Computed values

Mo at the symmetric tilt GB in hcp Ru with boundary plane (10-12) and tilt axis [1-210] (substitutional solute on the Ru site, 2.92 atoms nm⁻²) was studied in DFT-r2SCAN, where its shortest Mo-Ru contact equals 2.58 Å, its Bader charge on the molybdenum solute equals 0.84 e and its normal expansion relative to the clean grain boundary equals 0.02 Å.